Simulation summary

GaAl4P5 in Cmc21, temperature: 300, grain: 20 / r2SCAN+rVV10 / lattice thermal conductivity along [001] at 300 K obtained by solving the BTE with r2SCAN force constants 44.64 W/(m·K)
HfSe in P-6m2 / r2SCAN meta-GGA / cell volume per atom 19.3 Å³ per atom